First-principles data

* lithium interstitial in hydrogenated SiCN glass, 39 at.% hydrogen, q = +1 e, averaged over the simulation cells: DD-PBE0 on r2SCAN geometries (remark: not checked against measurements; the glass is a bond-switching model) barrier to migrate 10 Å from its lowest site 1.16 eV
* gaseous hexafluoroacetylacetone (enol) (Hhfac), O atom (bonded to H and C; donating an H bond to O), in the isolated-molecule limit: HSE06 ΔSCF on r2SCAN+rVV10 geometries core-level O 1s binding energy (from the vacuum level, calibrated to one measured line) 540.41 eV, core-level O 1s binding-energy shift (relative to O bonded to 2 H in gaseous H2O) 0.51 eV